{"formula": "α-cristobalite SiO2(101) with 4.9 single silanols per nm²", "case": "reaction O-Ta(NMe2)4* + H2S → O-Ta(NMe2)3(SH)* + HNMe2 (co-reactant's ligand exchange; following O-H* + Ta(NMe2)5 → O-Ta(NMe2)4* + HNMe2; the grafted Ta is bonded to one O of the surface), 1.63 nm² cell", "xc": "HSE06-D3(BJ)//r2SCAN+rVV10", "remark": "r2SCAN+rVV10 missed its lab check on barriers; a lower path may exist", "intrinsic activation energy (adsorbed state to transition state) [eV]": 0.15, "TS energy relative to isolated reactants [eV]": -0.32, "reverse activation barrier E_a,r with respect to the adsorbed products [eV]": 0.99, "overall E_a (max. rise from any state to a later state, incl. desorption) [eV]": 0.71}